First-principles data

| Compound | Space group | Case | Theory | Result |
|---|---|---|---|---|
| Ruddlesden-Popper Ba3Zr2S7 | #139 | - | r2SCAN+rVV10 | magnetic moment 0.00 μ_B/atom |
| RhBr3 | #62 | - | r2SCAN+U+rVV10 | magnetic moment 0.00 μ_B/atom |
| AgIn2AsTe2(110) surface | #9 | - | r2SCAN+rVV10 | surface energy 0.50 J/m² |
| Cu2BeGeTe4 | #82 | - | r2SCAN with independent particles and HSE06's gap | spread of the absorption onset energy E_onset between polarisations 0.06 eV; high-frequency dielectric constant ε∞ in the independent-particle approximation 11.38; theoretical maximum solar cell efficiency for a film 30 nm thick 10.3 %; α(589 nm) 36.76 per μm |
| ErFe4B(20-21) surface | #191 | - | r2SCAN | surface energy 2.38 J/m² |
| Sc4C3 | #220 | - | r2SCAN+rVV10 | enthalpy of formation -0.67 eV/atom |
| Hf6PtSb2 | #189 | - | r2SCAN | modulus of elasticity in shear 72 GPa; Young modulus 184 GPa |
| Rb2SnAs2(100) surface | #72 | - | r2SCAN+rVV10 | surface energy 0.34 J/m² |
| Ag2CdSiTeSe3 | P1 | (011) surface | r2SCAN | surface energy 0.27 J/m² |
| Sc3CuGa3 | #12 | - | r2SCAN | ρ_calc 5.25 g/cc; signed distance to the hull of all other phases (positive above) 11 meV per atom; cohesive energy Ec 4.12 eV/atom; DOS at EF 0.63 per eV per atom |
| beta-Nb2N(10-11) surface | - | - | r2SCAN | surface energy 2.72 J/m² |
| half-Heusler ScPtSb | - | - | HSE06 | largest eigenvalue of the κl tensor at 300 K (HSE06 + BTE) 13.94 W/m·K |